Calculated properties

Calculations on Si2H6 adsorbed on Ir(111), with a quarter layer of O in fcc hollows (2×2) (coverage 0.98 per nm², reacted: split into SiOH (with O from the surface, on Ir), 4 × H (on Ir) and SiH (on Ir and O), 4 Si-H and 1 Si-Si bonds opened) with r²SCAN+rVV10 yield an E$_{ads}$,nl (nonlocal dispersion part of the adsorption energy) of -0.55 eV. Calculations on trisilylamine adsorbed on bare Pt(111) (coverage 0.94 per nm², reacted: split into Si3NH3 (on Pt) and 6 × H (on Pt), 6 Si-H bonds opened) with r²SCAN+rVV10 yield an E$_{ads}$,nl (nonlocal dispersion part of the adsorption energy) of -0.85 eV. With r²SCAN+rVV10, we obtain for H$_{2}$O$_{2}$/TiN(111) (Ti-terminated, clean) (coverage 1.08 per nm², reacted: split into 2 × OH (on Ti), 1 O-O bond opened) (remark: the slab's magnetism is unchecked; the slab's magnetism is probably much exaggerated) an E$_{ads}$,nl (nonlocal dispersion part of the adsorption energy) of -0.23 eV. With r²SCAN+rVV10, we obtain for atomic H adsorbed on bare tetragonal SrTiO3(001), SrO-ended (coverage of 0.83 nm⁻²) (remark: a self-trapped state could be lower; the gap nearly closes, so it's sensitive to the cell and method; the real surface's reconstruction is left out; a bond of the surface opens) an E$_{ads}$,nl (nonlocal dispersion part of the adsorption energy) of 0.01 eV, an adsorption-induced change in zero-point energy of 0.28 eV and an ω$_{max}$ of the adsorbate (harmonic) of 3681 cm⁻¹. With r²SCAN+rVV10, we obtain for ZnEt2 adsorbed on fluorinated bixbyite In2O3(111), with 10.1 F per nm² (coverage 0.56 per nm², intact) (remark: the gap nearly closes, so it's sensitive to the cell and method; one of several forms of this termination; at best metastable, as a reacted form is lower in r2SCAN+rVV10) an E$_{ads}$,nl (nonlocal dispersion part of the adsorption energy) of -0.45 eV. With r²SCAN+rVV10, we obtain for AlCl3 on the bare tantalum (110) surface (coverage 0.81 per nm², reacted: split into Al (on Ta) and 3 × Cl (on Ta), 3 Al-Cl bonds opened) an E$_{ads}$,nl (nonlocal dispersion part of the adsorption energy) of -0.65 eV. With r²SCAN+rVV10, we obtain for adsorbed SiH$_{2}$Cl$_{2}$ on bare Ru(0001) (coverage 0.99 per nm², reacted: split into SiCl2 (on Ru) and 2 × H (on Ru), 2 Si-H bonds opened) an E$_{ads}$,nl (nonlocal dispersion part of the adsorption energy) of -0.49 eV. With r²SCAN+rVV10, we obtain for SiMe3(NEt2) adsorbed on bare α-MoO3(010) (coverage 0.77 per nm², intact) (remark: the gap nearly closes, so it's sensitive to the cell and method; at best metastable, as a reacted form is lower in r2SCAN+rVV10) an E$_{ads}$,nl (nonlocal dispersion part of the adsorption energy) of -0.47 eV. Calculations on CF on Si(100)-(2×1) with each dimer atom capped by a single H (coverage 0.85 per nm², reacted: its C on 2 Si, inserted into a surface bond, and in the surface 1 Si-Si bond opened) with r²SCAN+rVV10 yield an E$_{ads}$,nl (nonlocal dispersion part of the adsorption energy) of -0.11 eV. Calculations on atomic H adsorbed on aminated monoclinic HfO2(001), with 3.8 bridging NH2 and 3.8 bridging OH per nm² (coverage of 0.95 nm⁻²) with r²SCAN+rVV10 (remark: a self-trapped state could be lower; the gap nearly closes, so it's sensitive to the cell and method; the surface is metastable, as it has a lower form; a bond of the surface opens) yield an E$_{ads}$,nl (nonlocal dispersion part of the adsorption energy) of -0.02 eV, an adsorption-induced change in zero-point energy of 0.34 eV and an ω$_{max}$ of the adsorbate (harmonic) of 3129 cm⁻¹. With r²SCAN+rVV10, we obtain for H adatom on amorphous Al$_{2}$O$_{3}$ with 7.2 OH/nm² (coverage of 0.90 nm⁻²) (remark: a self-trapped state could be lower; one small patch, and a learned potential made the glass; the surface is metastable, as it has a lower form; a bond of the surface opens) an E$_{ads}$,nl (nonlocal dispersion part of the adsorption energy) of -0.11 eV, an adsorption-induced change in zero-point energy of 0.30 eV and an ω$_{max}$ of the adsorbate (harmonic) of 3348 cm⁻¹. Calculations on MeSO3H adsorbed on bare RuO2(110) (coverage 0.85 per nm², reacted: split into CH3SO3 (on Ru) and H (on O), 1 O-H bond opened) with r²SCAN+rVV10 (remark: the slab's magnetism is unchecked; the slab's magnetism is probably much exaggerated) yield an E$_{ads}$,nl (nonlocal dispersion part of the adsorption energy) of -0.46 eV.